Computed values

- KCO2H (space group Cmcm), +1% biaxial strain in the (100) plane: r2SCANh reflectance at 589 nm 4.158 %, refractive index at 589 nm 1.512, extinction coefficient at 589 nm 0.000, refractive index at 193 nm 1.755, extinction coefficient at 193 nm 0.008
- tetragonal CoPt$_2$Ni$_3$Si$_6$ (cobalt platinum nickel silicide) (space group P4mm), uniaxial [110] strain of +1%: r2SCAN reflectance at 589 nm 51.26 %, refractive index at 589 nm 3.482, extinction coefficient at 589 nm 2.914, refractive index at 193 nm 1.999, extinction coefficient at 193 nm 2.483
- tetragonal CoNi$_3$Ge$_2$ (cobalt nickel germanide) (space group P4mm): PBEsol reflectance at 589 nm 56.37 %, refractive index at 589 nm 3.402, extinction coefficient at 589 nm 3.437, refractive index at 193 nm 1.409, extinction coefficient at 193 nm 2.036
- monoclinic Sb$_2$STe$_2$ (space group P2/m), +2% strain along the [010] axis, no transverse cell relaxation: rev-vdW-DF2 reflectance at 589 nm 70.31 %, refractive index at 589 nm 4.114, extinction coefficient at 589 nm 5.410, refractive index at 193 nm 1.343, extinction coefficient at 193 nm 1.357
- monoclinic GaSrP$_2$O$_8$ (space group C2/m): PBEsol reflectance at 589 nm 3.564 %, refractive index at 589 nm 1.421, extinction coefficient at 589 nm 0.181, refractive index at 193 nm 2.085, extinction coefficient at 193 nm 0.104
- tetragonal PdIn$_2$F$_5$ (palladium indium fluoride) (space group P4/mmm), under biaxial strain of -1% in the (001) plane: PBEsol (remark: doubtful: the k-mesh, or the interpolation on it, may be too coarse) reflectance at 589 nm 6.047 %, refractive index at 589 nm 1.649, extinction coefficient at 589 nm 0.057
- In4BN4As (space group R3m), at 1 GPa: r2SCAN reflectance at 589 nm 30.45 %, refractive index at 589 nm 2.288, extinction coefficient at 589 nm 1.532, refractive index at 193 nm 1.710, extinction coefficient at 193 nm 1.263
- VMo3 (space group Fm-3m), at 2.5 GPa: LDA reflectance at 589 nm 61.89 %, refractive index at 589 nm 4.024, extinction coefficient at 589 nm 4.123, refractive index at 193 nm 0.684, extinction coefficient at 193 nm 2.988